{"compound": "Cu2SSe", "space_group": "P3m1, #156", "method": "DFT (PBEsol)", "atomic volume [A^3/atom]": 18}
{"compound": "Ba5Mn2BiO10", "space_group": "I4/mmm, #139", "method": "PBE+U", "formation energy [eV atom⁻¹]": -2.5}
{"compound": "Cd2HgS3", "space_group": "P3m1, #156", "system": "biaxially strained by +2% in the (0001) plane", "method": "DFT-LDA", "remark": "doubtful: the gap is so narrow that the bands may be crossed or inverted", "theoretical band-gap energy [eV]": 0.1}
{"compound": "K2CdSe2O6", "space_group": "R-3m", "system": "+1% biaxial strain in the (0001) plane", "method": "DFT (PBEsol)", "strain energy Es [meV per atom]": 1.352, "mean in-plane normal stress in the tension-positive convention [GPa]": 1.298}
{"compound": "L12 PdCo3", "method": "WC", "magnetization M [μB per atom]": 1.4}
{"compound": "BaSr2O3", "space_group": "P-3m1, #164", "system": "33% unlike-species pairs, P-3m1 ordering", "method": "SevenNet-l3i5 (machine-learned potential)", "atomic volume [A^3/atom]": 19}
{"compound": "Ge5Si3", "space_group": "Pmm2, #25", "system": "[100] axis strained uniaxially by +0.75%", "method": "DFT-LDA", "theoretical band-gap energy [eV]": 0.5}
{"compound": "Al3AsSb2", "space_group": "P3m1, #156", "system": "biaxially strained by -2% in the (10-10) plane", "method": "revTPSS", "direction-averaged hole mass mh (harmonic mean) [m_0]": 0.214, "strain energy Es [meV per atom]": 8.123, "mean in-plane normal stress in the tension-positive convention [GPa]": -2.398}